## CH3OH on the (111) surface of rhodium precovered with 11.9 fluorine atoms per nm², 1.01 nm² cell
r2SCAN+rVV10//rev-vdW-DF2 results
remark: the same calculation in rev-vdW-DF2 missed its lab check on clean surfaces; the slab's lower magnetic state isn't used
adsorption energy (negative if bound): -1.63 eV
change in adsorption energy from the clean surface (positive if weaker): -0.80 eV

## polar orthorhombic (Pca21) ZrO2 with Ta on 6.25% of the cation sites and N on 3.12% of the anion sites, stress-free, one quasi-random Zr30Ta2O62N2 cell, uniform polarization reversal with oxygen crossing the cation planes, through Pbcm
DFT-r2SCAN results
remark: the same calculation in r2SCAN+rVV10 missed its lab check; real films switch at far lower fields
intrinsic coercive field from the path's steepest slope (forward): 14.7 MV/cm
intrinsic coercive field from the path's steepest slope (backward): 14.2 MV/cm

## the reaction SiH3Cl* → SiH3* + Cl* on Si-terminated MnP-type RhSi(011) (axes b < a < c) precovered with 12.6 Si per nm², 1.58 nm² cell
r2SCAN+rVV10//rev-vdW-DF2 results
remark: not checked against measurements; the surface itself rearranges; the search may have missed a lower arrangement of the layer
reaction energy (each species adsorbed separately): -0.88 eV

## α-cristobalite SiO2(101) with 4.9 single silanols per nm², band of the skeletal bend at N bonded to two C and Hf (mixed with the skeletal bend at Hf bonded to three N and two O; bend of OH bonded to Hf and Si; the 3rd highest in wavenumber of 3 such; one mode per cell) at the reacting site after the step O-H* + Hf(NEt2)4 → O-Hf(NEt2)3* + HNEt2, 1.6 nm² cell
r2SCAN+rVV10 results
remark: such values missed their lab check in r2SCAN+rVV10; the product may have lower forms
harmonic wavenumber: 401 cm-1

## cubic InP (space group F-43m, #216), B–H complex (B_{In}–H_{i}), charge -1, C3v symmetry, atom: the defect's B, with 1 H and 3 P as neighbours
DFT-r2SCAN results
remark: the defect has a further local mode, which wasn't calculated
single-atom (Einstein) wavenumber (stiffest axis, with all other atoms held): 765 cm-1
single-atom (Einstein) wavenumber (middle axis, with all other atoms held): 499 cm-1
single-atom (Einstein) wavenumber (softest axis, with all other atoms held): 499 cm-1

## beta-Si3N4, Hf–Si complex (Hf_{Si}–Si_{N}), in its lowest form at each charge
DFT-HSE06 results
remark: the supercell may bias an open shell's anisotropy; not checked against measurements
slope of the formation energy with tensile biaxial strain in the (001) plane (charge -2, Fermi level at the valence band top): -383 meV/%
slope of the formation energy with tensile strain under uniaxial stress along [100] (charge -2, Fermi level at the valence band top, minimum over orientations): -196 meV/%
slope of the formation energy with tensile strain under uniaxial stress along [100] (charge -2, Fermi level at the valence band top, maximum over orientations): 29 meV/%

## amorphous Ga-Zn-O with Ga:Zn = 1:5, Zn atom (bonded to 5 O; to 4 O without the defect; 2.80 Å from the defect) at interstitial H (charge -1; as a hydroxyl; nearest metals Zn at 2.4 Å, Zn at 2.5 Å, Zn at 2.5 Å, Zn at 2.8 Å and Zn at 3.1 Å)
LAK on r2SCAN geometries results
remark: such values missed their lab check; a learned potential made the glass; it may ionize in a larger cell; metals trap two of the electrons, and in HSE06 such forms are almost never as stable as charge +1
quadrupole coupling C_Q of ⁶⁷Zn: -15.5 MHz

## elementary step CoCl2* → CoCl* + Cl* on the Si-terminated (111) surface of CoSi2 at a preadsorbed Si coverage of 16.1 nm⁻², 1.12 nm² cell
harmonic transition-state theory on r2SCAN+rVV10//rev-vdW-DF2 results
remark: the same calculation in rev-vdW-DF2 missed its lab check on clean surfaces' barriers; it may split as it lands
log10 of the forward rate constant in s⁻¹ (200 °C): 3.0
log10 of the forward rate constant in s⁻¹ (300 °C): 4.7
log10 of the forward rate constant in s⁻¹ (400 °C): 5.9

## loss of the acetylacetonate ligand from Ir(acac)(CO)2* to give Ir(CO)2* + acac* on Ir(211) bearing 4.4 preadsorbed Al per nm², 1.82 nm² cell, acac: acetylacetonate
r2SCAN+rVV10//rev-vdW-DF2 results
remark: the same calculation in rev-vdW-DF2 missed its lab check on clean surfaces' barriers; no saddle, as the path falls straight to the products
energy of the proposed path's top relative to the gas-phase reactant: -4.49 eV

## amorphous Ga-Zn-O with Ga:Zn = 1:1, O atom (bonded to 1 Ga and 3 Zn; 3.28 Å from the defect) at an O vacancy holding one H (charge -1; as H on metal; the missing O was bonded to 1 Ga and 3 Zn; nearest metals Zn at 1.7 Å, Zn at 1.9 Å, Ga at 2.2 Å, Zn at 2.6 Å and Ga at 3.2 Å)
LAK on r2SCAN geometries results
remark: such values missed their lab check; a learned potential made the glass; metals trap two of the electrons; the sign means little, as η is near 1
quadrupole coupling C_Q of ¹⁷O: 1.67 MHz

## P monomer on Mo(100)
r2SCAN+rVV10 results
remark: this method missed its lab check on barriers; the slab's magnetism may be an artefact
hopping diffusion barrier in the easiest direction: 1.807 eV

## amorphous Ga-Zn-O with Ga:Zn = 5:1, O atom (bonded to 3 Ga; 2.19 Å from the defect) at an O vacancy (charge +2; the missing O was bonded to 3 Ga; nearest metals Ga at 2.0 Å, Ga at 2.2 Å, Ga at 2.2 Å, Ga at 3.1 Å and Ga at 3.6 Å)
LAK on r2SCAN geometries results
remark: such values missed their lab check; a learned potential made the glass
quadrupole coupling C_Q of ¹⁷O: 5.94 MHz

## amorphous In-Ga-Zn oxide (In:Ga:Zn = 3:1:1), hydroxyl's H at interstitial H (charge -1; with two electrons trapped on metals)
DFT-r2SCAN results
remark: such values missed their lab check, which had only other elements; a learned potential made the glass; most sites may ionize in a larger cell; some sites aren't minima in HSE06; most sites include a lasting rearrangement of the glass; most sites are probably less stable than at charge +1
size of the quadrupole coupling C_Q of ²H (mean over 33 sites): 0.240 MHz
size of the quadrupole coupling C_Q of ²H (lowest of 33 sites): 0.134 MHz
size of the quadrupole coupling C_Q of ²H (highest of 33 sites): 0.301 MHz
scatter (1σ) of the size of the quadrupole coupling C_Q of ²H (over 33 sites): 0.042 MHz
size of the quadrupole coupling C_Q of ²H (mean over the 9 sites where its O is bonded to 2 In): 0.259 MHz
size of the quadrupole coupling C_Q of ²H (mean over the 10 sites where its O is bonded to 2 In and 1 Zn): 0.242 MHz

## gaseous RuF2(OH), name: difluoro(hydroxo)ruthenium
binary-encounter-Bethe (BEB) theory on G0W0 levels//ωB97X-D3(BJ) results
remark: not checked against measurements
total electron-impact ionization cross section at 12 eV: 0.135 Å²
total electron-impact ionization cross section at 15 eV: 0.798 Å²
total electron-impact ionization cross section at 20 eV: 2.69 Å²
total electron-impact ionization cross section at 30 eV: 5.59 Å²
total electron-impact ionization cross section at 50 eV: 8.38 Å²
total electron-impact ionization cross section at 70 eV: 9.43 Å²

## AlH3(N(CH3)3) adsorbed on Al/Sc-terminated Al3Sc(111) precovered with 5.2 I per nm², 1.16 nm² cell
rev-vdW-DF2 results
remark: this method missed its lab check on clean surfaces; the layer rearranges into a higher form than its reference, and a lower one may exist
adsorption energy (negative if bound): -1.18 eV

## amorphous Al2O3 with an amorphous HfO2 overlayer, O atom (bonded to 3 Hf at 2.03 to 2.12 Å; 2.8 Å from the defect's centre; 5.8 Å into the amorphous HfO2 from the other interface) at interstitial H (charge -1; 4.2 Å into the amorphous HfO2 from the interface) in a stack
PBEsol ΔSCF on HSE06 geometries results
remark: atoms' shifts narrowly missed their lab check; one small model of the interface; includes a wider rearrangement of the stack
core-level O 1s binding-energy shift (relative to the mean line inside the amorphous HfO2 without the defect): -0.26 eV
initial-state part of the O 1s shift (relative to the mean line inside the amorphous HfO2 without the defect): -0.31 eV
final-state (screening) part of the O 1s shift (relative to the mean line inside the amorphous HfO2 without the defect): 0.05 eV

## amorphous Al2SiO5, reaction Si-O + H2 → Si-H + H-O of one molecule with one Si-O bond, at one 1.64 Å bond picked as typical, with the attacked Si bonded to 4 O, and the leaving O to 1 Si and 2 Al at angles of 128° and 132° to the bond, with the molecule beside it, before it reacts
r2SCAN+rVV10 results
remark: a learned potential made the glass
distance from the attacked Si to the leaving O: 1.65 Å
distance from the attacked Si to the molecule's attacking H: 5.04 Å
distance from the molecule's attacking H to the transferred H: 0.75 Å
distance from the leaving O to the transferred H: 3.72 Å

## the gas-phase ion-pair formation e⁻ + PhPO3H2 → C6H6O2P⁺ (SMILES O=[P](O)c1ccccc1) + OH⁻ + e⁻, parent molecule: phenylphosphonic acid
CCSD(T)//ωB97X-D3(BJ) results
remark: not checked against measurements
thermochemical threshold energy at 0 K: 10.24 eV

## near-interface As dangling bond back-bonded to one Al, one Ga and one In in Al2O3/As-terminated In0.5Ga0.5As(001), 1.1 Å into the In0.5Ga0.5As from interface 1, the upper As-terminated (001) face of In0.5Ga0.5As against Al2O3, total charge 0, reaction: As-H + H2O → As-OH + H2
DFT-HSE06 results
remark: one path at one site in one model; an end point may not be fully relaxed; may include a change elsewhere in the stack; more than one step, with one saddle converged; not checked against measurements
forward barrier: 1.74 eV

## amorphous Ga2O3, Ga atom (with a share of the trapped electrons; neighbours O at 1.89, 1.96, 1.97 and 2.17 Å; nearest metal Ga at 2.78 Å; 1.66 Å from the defect) at an O vacancy (charge 0; the missing O was bonded to 3 Ga; nearest metals Ga at 1.4 Å, Ga at 1.7 Å, Ga at 2.5 Å, Ga at 3.3 Å and Ga at 3.4 Å)
HSE06 on r2SCAN geometries results
remark: such values missed their lab check; a learned potential made the glass
quadrupole coupling C_Q of ⁷¹Ga: -11.5 MHz
field-gradient asymmetry η: 0.77

## cubic Y2O3 (space group Ia-3, #206), F–H complex (F_{O}–H_{i}), charge -1, spin 1/2, about C1 symmetry, nucleus: Y with 6 O at 2.25 to 2.38 Å, 3.75 Å from the atom with the most spin
DFT-HSE06 results
remark: hardly checked against measurements for such a metal; the orbital term is left out, and may be large; the isotropic part lacks core polarization
isotropic ⁸⁹Y hyperfine coupling a: -20.7 MHz
axial ⁸⁹Y hyperfine coupling b (A∥ = a + 2b): -2.68 MHz

## MgZnO2 (Pmc21) with Nb on 12.5% of the Mg sites (2.6×10²¹ cm⁻³), ordered alloy, periodic array of neutral dopants, at the undoped r2SCAN lattice, no spin-orbit coupling
DFT-r2SCAN results
remark: not checked against measurements
shift of the valence band edge on doping (aligned at the host's cores): -0.140 eV
spectral weight kept by the valence band edge: 89 %
share of the valence band edge on Nb: 0.7 %
spin splitting of the valence band edge (minority minus majority): 0.021 eV
shift of the conduction band edge on doping (aligned at the host's cores): -0.121 eV
spectral weight kept by the conduction band edge: 96 %

## an extra Ru atom in amorphous SrTiO3, mean over cells' lowest sites
PBEsol on r2SCAN geometries results
remark: not checked against measurements; a learned potential made the glass
transition level above valence band (+1/0): 2.05 eV

## Ru2Al3 (space group I4/mmm), V migration by the vacancy mechanism, on Ru's site, paired with a vacancy of Ru
RPBE on r2SCAN geometries results
remark: not checked against measurements; an upper bound; activation energies built on it missed their lab check
migration barrier (within the (001) plane): 2.98 eV
upper bound on the migration barrier (in all three dimensions): 6.10 eV
top of the highest hop in which the guest moves (above the lowest guest-vacancy pair): 2.59 eV

## amorphous InGaZnO4 generated with a cooling rate of 270 K/ps, In atom (neighbours O at 2.09, 2.11, 2.20, 2.20 and 2.27 Å; nearest metal Ga at 2.97 Å; 6.0 Å from the defect) at an O vacancy holding one H (charge 0; as H on metal; the missing O was bonded to 2 In, 1 Ga and 1 Zn; nearest metals In at 2.1 Å, Zn at 2.2 Å, In at 2.3 Å, Ga at 3.2 Å and Ga at 3.4 Å)
DFT-r2SCAN results
remark: a learned potential made the glass; it may ionize in a larger cell; this form is never the stable one in HSE06
net s spin on the atom (in its PAW sphere): 0.006 electrons
net p spin on the atom (in its PAW sphere): 0.001 electrons
net d spin on the atom (in its PAW sphere): 0.000 electrons

## clean Ta-terminated θ-TaN(0001), etch step CH3Cl(g) → CH3 (on 3 Ta) + Cl (on 3 Ta) (CH3Cl breaking its C-Cl bond), 0.89 nm² cell
RPBE//r2SCAN+rVV10 results
remark: not checked against measurements; its electronic state is in doubt; the surface is metastable, as it has a lower form
adsorption energy before reaction (negative if bound): -0.23 eV
reaction energy (from the separated reactants to the product): -3.14 eV

## orthorhombic Hf0.5Zr0.5O2 between TiN(111) electrodes with 5.6 more O per nm², interstitial F (2.1 Å into the orthorhombic Hf0.5Zr0.5O2 from the electrode's outer plane that the polarization points away from; nearest its centre are F at 0.0 Å, Ti at 2.1 Å and Zr at 2.1 Å) in a stack
PBEsol on r2SCAN geometries results
remark: atoms' shifts narrowly missed their lab check; one small model of the interface; the oxide has a head-to-head domain wall
initial-state N 1s binding-energy shift caused by the defect (one atom 3.4 Å from the defect's centre): 0.02 eV
initial-state Ti 2p binding-energy shift caused by the defect (one atom 3.4 Å from the defect's centre): 0.03 eV
initial-state Hf 4f binding-energy shift caused by the defect (one atom 3.5 Å from the defect's centre): -0.12 eV
initial-state Ti 2p binding-energy shift caused by the defect (one atom 3.5 Å from the defect's centre): 0.03 eV

## HfZrO4 (space group Pc), Si on Hf's site next to interstitial H, polar orthorhombic phase, Hf and Zr in alternate (001) planes, charge 0, spin 1/2, about C1 symmetry, nucleus: O with 1 Si at 1.66 Å and 2 Zr at 2.10 to 2.28 Å, 1.66 Å from the atom with the most spin
r2SCAN on HSE06 geometries results
remark: this charge is never the stable one
quadrupole coupling eQVzz/h of ¹⁷O: -3.28 MHz
net spin on the atom (in its Voronoi cell): 0.052 electrons

## OH-terminated MgO(111) (initial bridging hydroxyl density 13.1 nm⁻²) with 9.8 OH/nm² exchanged for F, 0.92 nm² cell
r2SCAN+rVV10 results
highest occupied level of the slab's upper half (relative to vacuum): -6.82 eV

## MgCp2 adsorbed on bare rutile TiO2(110), coverage 0.87 per nm², reacted: split into MgC5H5 (on O) and C5H5 (on Ti), 5 Mg-C bonds opened
HSE06-D3//r2SCAN+rVV10 results
remark: not checked against measurements; depends on the slab's thickness; other products may be lower
reactive adsorption energy from the gas (negative if exothermic): -2.25 eV

## AlP (F-43m) with C on 3.12% of the P sites (7.6×10²⁰ cm⁻³), periodic array of neutral dopants, at the undoped r2SCAN lattice, no spin-orbit coupling
TASK on r2SCAN geometries results
remark: not checked against measurements
shift of the valence band edge on doping (aligned at the host's cores): 0.086 eV
spectral weight kept by the valence band edge: 99 %
share of the valence band edge on C: 2.4 %
shift of the conduction band edge on doping (aligned at the host's cores): 0.072 eV
spectral weight kept by the conduction band edge: 99 %
share of the conduction band edge on C: 0.7 %

## wurtzite GaN (space group P63mc, #186), F–Li complex (F_{N}–Li_{Ga}), charge +1, spin 1/2, about Cs symmetry, nucleus: N with 4 Ga at 1.94 to 1.95 Å, 3.0 Å from the atom with the most spin
DFT-HSE06 results
net p spin on the atom (in its PAW sphere): 0.037 electrons